Computed values

formula & case & theory & remark & principal ¹¹⁹Sn hyperfine value (smallest in size) [MHz] & principal ¹¹⁹Sn hyperfine value (middle in size) [MHz] & principal ¹¹⁹Sn hyperfine value (largest in size) [MHz] \\
\hline
cassiterite (stannic oxide) & Rh$_{\mathrm{Sn}}$, charge 0, spin 1/2, about D2h symmetry, nucleus: Sn with 6 O at 2.06 to 2.07 Å, 5.87 Å from the atom with the most spin, mean of 4 alike & HSE06 & the isotropic part lacks core polarization & 1.99 & 2.18 & 2.21 \\